DFT results

| Formula | Symmetry | System | Method | Remark | Static dielectric constant |
|---|---|---|---|---|---|
| Cs2TeCl4I2 | I4/mmm | - | DFT-r2SCAN | - | 8.5 |
| ScIn2AlN4 | Cmmm | - | DFT-PBEsol | doubtful | 83.0 |
| Zr3GeO8 | Pmmm | - | DFT-r2SCAN | - | 34.2 |
| Rb2LiRhBr6 | P-3m1 | under uniaxial strain of +3% in the [11-20] direction, other dimensions fixed | DFT-PBEsol | - | 9.0 |
| PbH4O2BrCl | Cm | - | DFT-PBEsol | - | 7.8 |
| Cd2ZrO4 | Pbam | using the Ca2ZrO4 cell parameters | DFT-PBEsol | - | 27.8 |
| Na2ThP2 | P-3m1 | +3% uniaxial strain along [0001] | DFT-r2SCAN | - | 20.8 |
| HBiS2 | C2/m | - | r²SCAN+D3(BJ) | - | 63.2 |
| BaSrHf2O6 | R3 | - | r²SCAN+D3(BJ)-ATM | - | 12.9 |
| LaYTl2TeS3 | Pm | - | DFT-r2SCAN | - | 20.3 |
| lithium hexahydridoplatinate(IV) | Fm-3m | under biaxial strain of +2.4% in the (001) plane | DFT-PBEsol | - | 11.9 |
| Zn5SSe4 | I-4 | - | DFT-PBEsol | - | 10.1 |
| Na2MgSnSe4 | I-4 | at 2 GPa | DFT-r2SCAN | - | 8.8 |
| KBaHgAs | F-43m | - | DFT-PBEsol | doubtful | 39.6 |
| La2S2Po | C2/m | - | DFT-r2SCAN | - | 15.6 |
| CsRb3Pt2H4 | Amm2 | - | DFT-PBEsol | doubtful | 9.8 |
| sodium gallate | I-42d | - | DFT-r2SCAN | - | 7.1 |
| MgZnSe2 | I-42d | - | DFT-r2SCAN | - | 8.0 |
| CsK3SSe | R3m | - | DFT-r2SCAN | - | 6.2 |
| NaCaLaF6 | P3 | - | DFT-PBEsol | - | 10.1 |
| GaAlAs2 | Pmm2 | using the GaAlP2 cell parameters | DFT-PBEsol | doubtful | 11.9 |
| Mg2PAs3 | Cmc21 | - | DFT-PBEsol | doubtful | 15.1 |
| Mg2ZrS3O | Cm | - | DFT-PBEsol | - | 13.5 |
| Mg2CdZnSe4 | Cm | under biaxial strain of +0.8% in the (001) plane | DFT-r2SCAN | - | 8.2 |